First-principles data

When TaAu5 (P4/mmm) (+0.75% uniaxial strain along [100]) is calculated with DFT-PBEsol, the mean density of states in a window of roughly ±0.2 eV centred on E_F is 0.451 states/eV per atom, the E_strain is 0.275 meV/atom and the longitudinal stress in uniaxial tension (+) or compression (−) is 0.799 GPa. We ran rev-vdW-DF2 on ScBi3Sb2S9 (P3m1) and found that its formation energy is -0.67 eV per atom. We ran DFT (LDA) on Ag3Mn3VS8 (R-3m) (at the lattice parameters of Ag3Mn3VSe8) and found that its magnetization M is 0.87 μB per atom. We ran WC on Fe7Al (I4/mmm) ((001)-plane biaxial strain: +3.6%) and found that its magnetization M is 2.01 μB per atom. We ran DFT-PBEsol on UPdIn (P-62m) and found that its mean atomic volume is 20.9 Å³ per atom. We ran DFT (LDA) on rocksalt YN (Fm-3m) ((111) biaxial strain, ε_∥ = -1.5%, ε_⊥ = 0) and found that its E_strain is 8.865 meV/atom and its average in-plane normal stress (+ tensile, − compressive) is -7.004 GPa. We ran DFT-HSE06 on Cs2FeBrF6 (I4/mmm) (under uniaxial strain of +2.4% in the [110] direction) and found that its magnetization M is 0.50 μB per atom. We ran DFT-HSE06 on FeNi2Se4 (C2/m) (parallel spin alignment) and found that its max. atomic spin moment m_s is 2.788 μB. When GeMn2F6 (P-31m) is calculated with DFT-HSE06, the max. atomic spin moment m_s is 4.645 μB. We ran DFT-PBEsol on Cu6V2S4TeSe3 (Cm) ((001)-plane biaxial strain: +0.5%) and found that its orientationally averaged effective hole mass (harmonic average) is 0.524 m_0, its E_strain is 0.190 meV/atom and its average in-plane normal stress (+ tensile, − compressive) is 0.371 GPa. We ran HSEsol on Ag3TlGa2S6 (I-4) (at the lattice parameters of Ag3TlGa2Se6) and found that its calculated band-gap energy is 1.19 eV. When Sr3SnTe4 (Pmm2) (+2% axial strain along [001] at fixed cross-section) is calculated with DFT-r2SCAN, the E_strain is 2.439 meV/atom and the longitudinal stress in uniaxial tension (+) or compression (−) is 1.081 GPa.